First-principles data

Task: estimate the DFT (r2SCAN) result for antipolar orthorhombic Pbca Hf₀.₅Zr₀.₅O₂ with a praseodymium cation fraction of 6.25% and a compensating oxygen-vacancy concentration of 1.56% of O sites (fully relaxed, single Hf₁₅Zr₁₅Pr₂O₆₃ SQS) (remark: not checked against measurements).
Answer: energy relative to the polar Pca21 phase -7.0 meV per formula unit

Task: estimate the DFT (r2SCAN) result for Pr-doped tetragonal (P42/nmc) ZrO₂ with Pr on 6.25% of cation sites and compensating vacancies on 1.56% of O sites (fully relaxed, single Zr₃₀Pr₂O₆₃ SQS) (remark: the same calculation in r2SCAN+rVV10 missed its lab check).
Answer: energy relative to the polar Pca21 phase 4.2 meV per formula unit

Task: estimate the DFT-PBEsol result for monoclinic Hf₀.₅Zr₀.₅O₂ (P21/c) alloyed with La and W at 12.5% and 6.25% of the metal sites, respectively (fully relaxed, single Hf₁₃Zr₁₃La₄W₂O₆₄ SQS) (remark: not checked against measurements; the monoclinic phase is strongly distorted).
Answer: energy relative to the polar Pca21 phase -34.6 meV per formula unit